| compound | symmetry | case | theory | remark | result |
|---|---|---|---|---|---|
| CuAg5 | Amm2 | - | PBEsol | - | N(E) within ~0.2 eV of EF 0.292 states/eV per atom; shear modulus (VRH average) 32.52 GPa; VRH Young's modulus 89.66 GPa; polycrystalline Poisson's ratio ν (Hill average) 0.379; longitudinal sound velocity vl (polycrystalline) 3.981 km s⁻¹; polycrystalline transverse sound velocity 1.759 km s⁻¹ |
| InTi4GeC2(11-20) | P-6m2 | thickness t = 4.6 Å | N12 | - | N(E) within ~0.2 eV of EF 0.692 states/eV per atom |
| Hf2TiVN4 | R-3m | (11-20) surface, 7.7 Å film | r²SCAN | - | N(E) within ~0.2 eV of EF 0.463 states/eV per atom; spin polarization near the Fermi level 45.74 %; largest on-site spin moment 1.829 Bohr magnetons |
| Fe2YGeP(100) | I4mm | thickness t = 7.7 Å | LDA | doubtful | N(E) within ~0.2 eV of EF 0.904 states/eV per atom; spin polarization near the Fermi level -3.67 %; largest on-site spin moment 1.026 Bohr magnetons |
| Sc5Ni4Zn | P4/mmm | (110) surface, 6.7 Å film | PBEsol | doubtful | N(E) within ~0.2 eV of EF 0.782 states/eV per atom |
| MnNi2Zn | I4/mmm | (100) surface, 7.5 Å film | r²SCAN | - | N(E) within ~0.2 eV of EF 0.427 states/eV per atom; spin polarization near the Fermi level -30.92 %; largest on-site spin moment 4.009 Bohr magnetons |
| Al5Co2Rh2Ru(010) | Cm | thickness t = 6.2 Å | r2SCAN+rVV10 | - | N(E) within ~0.2 eV of EF 0.602 states/eV per atom |
| LuZn2 | Imma | (110) surface, 3.7 Å film | r²SCAN | doubtful | N(E) within ~0.2 eV of EF 0.889 states/eV per atom |